We ran PBEsol on r²SCAN geometries on Be_Hf in a-Hf41Si11N48 (site-averaged) (remark: not checked against measurements; a learned potential made the glass; some hops don't start from their lowest state; only 2 sites gave a value; sites were chosen for an easy hop of the host's atom) and found that its barrier to hop into a neighbouring Hf vacancy is 0.76 eV.